cubic BN (F-43m) containing 2.7×10²¹ cm⁻³ substitutional C on N sites (3.12% site fraction), neutral dopants in a periodic supercell, lattice constants fixed at the undoped r2SCAN values, -43m site symmetry, without SOC | LAK on r2SCAN geometries (remark: the same calculation in HSE06 missed its lab check; another form is close in energy, and other methods may prefer it) | calculated change in the band gap on doping (between the host-like band edges) -0.255 eV